Calculated properties

- Si replacing Hf in the Ti₃AlC(001)/m-HfO₂(001)/Ti₃AlC(001) MIM stack, 2.9 Å off the electrode's outermost plane at interface 1, site: 6 O, 7.5×10¹³ per cm²: DFT-PBEsol (remark: one site in one model) defect-to-electrode electron transfer (Bader charge analysis) 0.10, Bader effective charge of the Si atom (negative = electrons gained) 3.21 e
- Al at the position of one Hf atom in amorphous HfO₂ between Ru(0001) electrodes, 2.6 Å from the outermost electrode layer at interface 1, site with 5 O + 3 Ru nearest neighbours, areal density 10.5×10¹³ cm⁻²: DFT-r2SCAN (remark: one site in one model; includes another atom's leaving its site) defect-to-electrode electron transfer (Bader charge analysis) -0.43, Al–O bond length, the shortest bond of the Al atom 1.76 Å, Bader effective charge of the Al atom (negative = electrons gained) 2.57 e
- Mg substituting for Hf in a stack of amorphous HfO₂ sandwiched between TiN(001) electrodes, with 5.2 nm⁻² of excess O, 3.1 Å from the electrode's outer plane at interface 1, in the amorphous HfO2, at a site bonded to 1 N + 7 O, 8.6×10¹³ per cm²: DFT-r2SCAN (remark: one site in one model) defect-to-electrode electron transfer (Bader charge analysis) -0.70, Mg–O bond length, the shortest bond of the Mg atom 1.91 Å, Bader effective charge of the Mg atom (negative = electrons gained) 1.77 e
- substitutional Ti on the Zr site in the TiN(001)/m-ZrO₂(010)/TiN(001) metal–insulator–metal stack, 2.0 Å from the outermost electrode layer at interface 1, site with 1 N + 6 O nearest neighbours, areal density 9.2×10¹³ cm⁻²: DFT-PBEsol (remark: one site in one model) defect-to-electrode electron transfer (Bader charge analysis) -0.24, Bader effective charge of the Ti atom (negative = electrons gained) 2.01 e